Calculated properties

HfInScZn [P4mm] by DFT (PBEsol) -> lowest optical phonon at the zone centre (negative if imaginary) 98.87 cm⁻¹, resistivity from phonons at 300 K (in the basal plane) 43.38 μΩ cm, resistivity from phonons at 300 K (along c) 72.37 μΩ cm, electron-phonon coupling constant λ 0.274, electrons' mean free path at 300 K 4.817 nm
LiO6ScSn2 [R3] by PET-OMat-S (machine-learned potential) -> lowest optical phonon at the zone centre (negative if imaginary) 148.8 cm⁻¹
Fe4HfSi3 [P4/mmm] by SevenNet-0 (machine-learned potential) -> lowest optical phonon at the zone centre (negative if imaginary) 89.74 cm⁻¹
CuAl5 [P-3m1] by PET-OMat-S (machine-learned potential) -> lowest optical phonon at the zone centre (negative if imaginary) 64.28 cm⁻¹